First-principles data

| Crystal | Space group | Theory | Result |
|---|---|---|---|
| Zn3PI2Br | Pm, no. 6 | r2SCAN+rVV10 | NN Zn–P separation 2.28 Å; NN Zn–Br separation 2.60 Å; NN Zn–I separation 2.60 Å |
| Ba2PdScO6 (barium palladium scandium oxide) | Fm-3m, no. 225 | r²SCAN | elastic stiffness C11 274 GPa; elastic stiffness C12 88.9 GPa; elastic stiffness C44 85.4 GPa |
| Rh2FeGa | P4/mmm | r²SCAN | shear modulus G 75.2 GPa; Young's modulus 202 GPa; Poisson coefficient 0.34; ρ 10.2 g/cm3; bulk modulus (K) 216 GPa; universal anisotropy 1.8 |
| SrCuScTeS2 | Cmcm | r2SCAN shifted to the HSE06 gap | n_a(589 nm) 3.00; n (E ∥ b, λ = 589 nm) 2.81; refractive index n in the crystallographic c direction at λ = 589 nm 3.64 |
| La4PdPtI2 (lanthanum palladium platinum iodide) | P2/m, no. 10 | r2SCAN+rVV10 | imaginary part of the interband dielectric function at 0.5 eV 26; imaginary part of the interband dielectric function at 0.75 eV 27; imaginary part of the interband dielectric function at 1 eV 15; imaginary part of the interband dielectric function at 1.25 eV 20; imaginary part of the interband dielectric function at 1.5 eV 15; imaginary part of the interband dielectric function at 2 eV 7.2 |
| BaSn | Cmcm | r²SCAN | DOS(E_F) 0.25 per eV per atom |
| intermetallic MnPd6Zn3 | P21/m, no. 11 | r²SCAN | 3d-projected local density of states at the Fermi level per eV per manganese atom 0.16; 4d-projected local density of states at the Fermi level per eV per palladium atom 0.18; 3d-projected local density of states at the Fermi level per eV per zinc atom 0.007 |
| intermetallic Ba3Ga4 | Immm, no. 71 | r²SCAN | bulk modulus B 28 GPa |